Computed values

SiO2 on the (001) surface of Si0.75Ge0.25 constrained in plane to the silicon lattice, interstitial H (charge -1; 3.3 Å into the amorphous SiO2 from the interface; nearest its centre are H at 0.0 Å, H at 0.7 Å and O at 2.5 Å) in a stack by PBEsol on HSE06 geometries (remark: atoms' shifts narrowly missed their lab check; one small model of the interface; the alloy is an ordered stand-in; a bond of the stack has broken) → defect-induced initial-state ΔEB(O 1s) for one atom at a distance of 2.5 Å from the defect center -0.19 eV, defect-induced O 1s XPS binding energy shift in the initial-state approximation for the one atom of the lower-valued of 2 types located 2.6 Å from the center of the defect -0.20 eV, defect-induced initial-state O 1s binding-energy shift averaged over 2 atoms 2.6 Å from the defect center (higher-valued of 2 site types at that distance) -0.08 eV, defect-induced O 1s XPS binding energy shift in the initial-state approximation for the one atom of the lower-valued of 2 types located 2.8 Å from the center of the defect -0.40 eV, defect-induced ΔEB(O 1s) (initial state, one atom 2.8 Å from the defect center, higher of 2 distinct values there) -0.21 eV, defect-induced initial-state ΔEB(Si 2p) for one atom at a distance of 2.9 Å from the defect center -0.12 eV
one N atom replacing one O atom in amorphous In-Ga-Zn oxide (In:Ga:Zn atomic ratio 5:1:3), charge 0, with N bonded to Ga at 1.85 Å, Zn at 1.88 Å, In at 2.14 Å by r²SCAN (remark: a learned potential made the glass) → Bader charge on that N atom -1.17 e
reaction AlH(CH3)2I* + Cu* → AlH(CH3)I* + Cu(CH3)* on Al-terminated θ-CuAl2(001) by r2SCAN+rVV10//rev-vdW-DF2 (remark: the same calculation in rev-vdW-DF2 missed its lab check; the surface itself rearranges; the saddle is only one stage's, and another may be higher; DFT didn't follow the whole path) → activation barrier from reactants adsorbed at infinite separation 0.65 eV
bare molybdenum(110), reaction SiMe2(NMe2)2 → SiMe2(NMe2)* + NMe2* (SiMe2(NMe2)2 = bis(dimethylamino)dimethylsilane), supercell area of 1.12 nm² by rev-vdW-DF2//r2SCAN+rVV10 (remark: r2SCAN+rVV10 missed its lab check on barriers; crowded by its periodic images) → energy barrier with respect to the adsorbed state 0.08 eV, ETS relative to the separated reactants -1.47 eV
monoclinic zirconium(IV) oxide (P21/c, monoclinic), Ge atom occupying a Zr lattice site neighboring an O vacancy, charge -2, on the O site with 3 Zr at 2.05 to 2.16 Å, atom: Ge with 2 O at 1.96 to 1.98 Å, part of the defect by r2SCAN ΔSCF (remark: such values missed their lab check) → Ge 2p core-level binding energy shift relative to substitutional Ge on the Zr site in charge state 0 -3.22 eV, initial-state Ge 2p binding-energy shift with respect to the Ge_Zr defect with charge 0 -2.56 eV, core-hole screening contribution to the Ge 2p binding-energy shift with respect to substitutional Ge_Zr with charge 0 -0.66 eV
single Fe atom on unsupported graphene with one V_C point defect by HSE06+rVV10 on r2SCAN+rVV10 geometries (remark: the same calculation in r2SCAN+rVV10 missed its lab check; an electronic state is unsure) → relative energy of the permeation transition state (reference: isolated atom) -2.83 eV, energy change from an adatom on the pristine sheet to the transition state for crossing the sheet -2.70 eV
second intermediate minimum along the reaction coordinate for Si–N scission by NH3 in the water-solvated silicon nitride model cluster Si(NH2)3-N(SiH3)2, 3 further explicit waters, etchant at 1 mol/L, associative path; at this point: adduct by B3LYP-D4/C-PCM → length of the Si–N bond to the leaving group 1.863 Å, new Si–O bond length 1.766 Å, angle between the newly formed bond and the leaving-group bond 90 °
wurtzite Al0.75Sc0.25N alloyed with Mg and Si at 2.08% and 2.08% of the cation sites, respectively, fully relaxed Al34Sc12SiMgN48 supercell, one special quasi-random structure by r2SCAN+rVV10 → cell volume normalized per cation site 22.47 Å3, axial ratio 1.556, ⟨u⟩ 0.3903
β-trisilicon tetranitride (P63/m, hexagonal), C atom occupying a N lattice site neighboring a C atom occupying a Si lattice site, charge +2, C1 but nearly Cs symmetry, local vibrational mode: the 2nd highest of 3 by r²SCAN → harmonic isotopic shift Δν of the doubly labelled ¹³C₂ defect relative to the ¹²C₂ defect -30.2 cm⁻¹
a-Al2O3 with a surface OH coverage of 7.2 per nm², reaction [C5H7O2]* + Ru(tmm)(CO)3 → [C5H7O2]Ru(tmm)(CO)2* + CO (Ru(tmm)(CO)3 = tricarbonyl(trimethylenemethane)ruthenium) at a full inhibitor layer of acetylacetone (enol) (bound by Hacac + OH* → C5H7O2* + H2O; 3.6 per nm²), less one molecule per cell,, supercell area of 1.11 nm² by r2SCAN+rVV10 (remark: an unconfirmed saddle; one patch of a glass that a learned potential made; the slab has a lower form) → Bader atomic charge of the O atom taking part in the reaction, at the transition state -1.20 e, Bader atomic charge of the Ru atom taking part in the reaction, at the transition state 0.90 e, Bader atomic charge of the C atom taking part in the reaction, at the transition state 1.17 e
rock salt-type ZnO:Sr (4.17% of cations), fully relaxed Zn46Sr2O48 supercell, one special quasi-random structure by LDA (remark: not checked against measurements) → unit-cell edge length a 4.253 Å
fluorinated m-HfO2(-111) (18.3 F/nm²), one impact of a neutral 15 eV Ar atom, normal incidence, impact parameters 1.14 Å to F (1.0 Å above the surface) and 1.30 Å to Hf (0.5 Å below), slab at 0 K, depth measured from the topmost host atom, positive inward by r2SCAN molecular dynamics (remark: the total energy wasn't well conserved; one trajectory, not a mean) → net potential-energy increase ΔEp after 82.1 fs 9.40 eV, net potential-energy increase ΔEp after 127.1 fs 6.55 eV, net potential-energy increase ΔEp after 145.1 fs 5.99 eV, net potential-energy increase ΔEp after 163.1 fs 5.61 eV, net potential-energy increase ΔEp after 199.1 fs 6.43 eV, net potential-energy increase ΔEp after 241.1 fs 5.11 eV
rutile germanium(IV) oxide, Mg interstitial defect, Δμi = 0 for all elements, relative to the elemental phases by HSE (remark: a lower state may be missing; not checked against measurements) → E_form (EF at midgap) -1.44 eV, thermodynamically stable charge state at EF = E_VBM + Eg/2 2 e, E_form at the VBM (q = +2) -5.25 eV
α-cristobalite SiO2(101) with 4.9 single silanols per nm², Si atom (in ClH2OSi; bonded to H, O and Cl, and to O of the surface) of the adsorbed product of the step O-SiHCl2* + H2O → O-SiHCl(OH)* + HCl (earlier: SiHCl3 binds at O-H and loses Cl as HCl), coverage 0.61 per nm² by PBEsol ΔSCF on r2SCAN+rVV10 geometries (remark: its lab check passed, but had no case like this; the product may have lower forms) → BE(Si 2p3/2) relative to E_vac of the surface prior to adsorption (single-line experimental calibration) 108.31 eV, EB(Si 2p3/2) − EB(substrate Si 2p3/2) -0.09 eV
(100) surface of Si0.5Ge0.5 in the 2×1 reconstruction with one F at each end of every dimer, etch step (*Ge)2(*GeF)SiF + H(g) → (*Ge)(*GeF)SiHF + *Ge• (H• breaking the Si-Ge back bond, from the Si side), at a site with one Si that starts bonded to F at 1.59, Ge at 2.38, Ge at 2.38 and Ge at 2.46 Å, whose 2.38 Å bond breaks, 1.22 nm² cell by r2SCAN+rVV10 (remark: this method missed its lab check on barriers; no saddle was found; one random arrangement of the alloy; semilocal DFT tends to lower or remove radicals' barriers) → Ea from the start of the path 0.00 eV
the reaction Co(CH3N(CH2)CH2CH2N(CH3)CH3)Cl2* → CoCl2* + CH3N(CH2)CH2CH2N(CH3)CH3* on Co/Si-terminated CoSi(100) by harmonic transition-state theory on rev-vdW-DF2 (remark: this method missed its lab check on barriers; no saddle, as the path falls straight to the products) → lg(k_fwd/s⁻¹) at 200 °C 12.5, lg(k_fwd/s⁻¹) at 300 °C 12.6, lg(k_fwd/s⁻¹) at 400 °C 12.7, log10 of the reverse reaction rate per site in s⁻¹ at unit coverages and 300 °C 9.7
an isolated pair of neutral P and Fe atoms, lowest electronic state found, relative to the separate atoms by scalar-relativistic PBE0 (remark: not checked against measurements) → V(r = 1.1 Å) 35.27 eV, V(r = 1.2 Å) 21.79 eV, V(r = 1.3 Å) 13.10 eV, V(r = 1.4 Å) 7.362 eV, V(r = 1.5 Å) 3.703 eV, V(r = 1.6 Å) 1.354 eV
oxidative attack of aqueous HO2⁻ on the Ge–Si bond of the Ge(SiH3)F2–SiH3 cluster model of SiGe, 3 additional explicit water molecules, 1 M etchant, stepwise oxidation by LC-ωPBE-D3(BJ)/SMD//B3LYP-D4 (remark: this method missed its lab check; ωB97M-V's barriers for Ge and SiGe are far above those from measured etch rates) → free energy of activation ΔG_act (25 °C, max. rise from reactants or any prior minimum, even off-path) 78.9 kJ/mol, log₁₀(k_TST/s⁻¹) per bond (25 °C, [etchant] = 1 M) -1.0
wurtzite gallium mononitride (P63mc, hexagonal), Pt atom occupying a Ga lattice site, net spin moment: 1 μB for charge +2, 2 μB for charge +1 by HISS → mass-weighted displacement ΔQ between charge states +2 and +1 1.81 amu^½ Å, peak atomic displacement for the +2/+1 charge-state pair 0.14 Å
amorphous InGaZnO4 of low density (5.53 g/cm³), O atom (neighbours Ga at 1.87 Å (which has 4 O), Zn at 1.89 Å (4 O), In at 2.06 Å (5 O); 3.23 Å from the defect) at an O vacancy (charge 0; the missing O was bonded to 1 Ga and 3 Zn; nearest metals Zn at 1.7 Å, Ga at 1.8 Å, Zn at 2.2 Å, Zn at 3.3 Å and Zn at 3.5 Å) by HSE06 ΔSCF on r2SCAN geometries (remark: not checked against measurements; a learned potential made the glass) → O 1s chemical shift in binding energy, referenced to the average of all O sites in the defect-free film -0.78 eV
reaction [FeF3(H2O)3]⁻(aq) ⇌ [FeF3(OH)(H2O)2]²⁻(aq) + H⁺(aq) by r2SCAN-D4/SMD//B3LYP-D4 with 12 explicit outer waters (remark: the same calculation in ωB97M-V/SMD missed its lab check; the method's mean absolute error on like measurements is 2.6 log units) → dissociation constant (pKa, 25 °C) 11.5
dissociative attachment process e + OsF6 → F + OsF5⁻ in the gas phase by r2SCAN-D4//ωB97X-D3(BJ) (remark: not checked against measurements) → 0 K thermochemical threshold energy 0.22 eV
gas-phase bond cleavage in WHCl⁻ yielding WCl + H⁻ by ωB97M-V//ωB97X-D3(BJ) (remark: not checked against measurements) → dissociation energy at 0 K 3.63 eV
amorphous indium gallium zinc oxide with an atomic ratio of In:Ga:Zn = 1:1:2, In atom (bonded to 6 O at 2.03 to 2.44 Å), quenched sample no. 5, free of defects by r²SCAN (remark: such values missed their lab check, which had only other elements; a learned potential made the glass) → C_Q(¹¹⁵In) 319 MHz, EFG tensor asymmetry 0.72
the gas-phase dissociative electron attachment e⁻ + SnH2(vinyl) → SnH(vinyl)⁻ + H by CCSD(T)//ωB97X-D3(BJ) (remark: not checked against measurements) → 0 K thermochemical threshold energy 0.81 eV
stack of α-In2Se3-type Ga2Se3 (fourfold side up), α-In2Se3-type Ga2Se3 (fourfold side up) and α-In2Se3-type Ga2Se3 (fourfold side down) (bottom to top) in AcBbA BaCcB CaAbC stacking, stacking listed bottom to top, anions in uppercase by r2SCAN+rVV10 (remark: not checked against measurements; rough, as the gap is nearly or fully closed) → projected weight of the lowest-energy conduction band state on layer 2 from the bottom 48 %, projected weight of the lowest-energy conduction band state on layer 3 from the bottom 49 %
O-atom loss on electron ionization of gaseous ClO2F (products: ClOF⁺ + O + 2 e⁻) by r2SCAN-D4//ωB97X-D3(BJ) (remark: not checked against measurements) → 0 K thermochemical threshold energy 13.86 eV
the aqueous cleavage of the Si-O bond of Si(OH)2F-OSiH3 (a cluster model of SiO2) by H2SO4, 3 further explicit waters, etchant at 1 mol/L, its parts already together, associative path by r2SCAN-D4/SMD//B3LYP-D4 (remark: this method missed its lab check) → Gibbs free energy of the reactant complex relative to the separated reactants at 25 °C 18.8 kJ/mol, ΔG‡(TS1) vs. separated reactants (Si–O formation, 25 °C) 44.6 kJ/mol, Gibbs free energy of the first intermediate (adduct) relative to the separated reactants at 25 °C 40.8 kJ/mol, Gibbs energy ΔG of transition state 2 (transfer of hydrogen) relative to the infinitely separated reactants at 25 °C 61.3 kJ/mol, ΔG of the second intermediate vs. separated reactants (adduct, 25 °C) 65.4 kJ/mol, Gibbs energy ΔG of the Si–O bond-breaking transition state TS3 at 25 °C referenced to infinitely separated reactants 67.2 kJ/mol
Pt_2 cluster on H-terminated 4H-SiC(0001) (one H per top-layer Si atom), lowest-energy configuration found, surface reaction allowed by rev-vdW-DF2 (remark: the same calculation in r2SCAN+rVV10 missed its lab check; it reacts with the surface, and a lower structure may well be missing) → island binding energy per atom with respect to well-separated adatoms (> 0 if bound) 0.40 eV, energy per metal atom referenced to the bulk phase of the metal 1.31 eV
SiBr on Si-terminated tetragonal MoSi2(112) with 12.1 preadsorbed O atoms per nm², A = 1.24 nm² by rev-vdW-DF2 (remark: this method missed its lab check on clean surfaces; the surface itself rearranges; the layer has a lower arrangement that the search missed; may include a further rebuilding of the surface) → ΔEf (vs. SiH4(g), HBr(g), H2(g)) -0.35 eV, ΔE_ads relative to the clean surface (positive = weaker adsorption) 0.82 eV
InAs (F-43m) with Si on 6.25% of the In sites (1.1×10²¹ cm⁻³), periodic array of neutral dopants, at the undoped r2SCAN+rVV10 lattice, no spin-orbit coupling by r²SCAN (remark: the same calculation in HSE06 missed its lab check) → computed carrier-induced bandgap shift at matched electron density (undoped host, uniform neutralising background) -0.015 eV
Br-covered Si(111), reaction H2(g) + Br* → H* + HBr(g) (exchange with a surface group; the two bonds swap partners) at a surface Si atom, surface supercell of 1.15 nm² by r2SCAN+rVV10 (remark: not checked against measurements) → energy change on going from the separated reactants to the separated products 0.73 eV, ΔE_rxn from the separated reactants to the adsorbed products, prior to desorption 0.50 eV, desorption energy E_des (gaseous product) 0.23 eV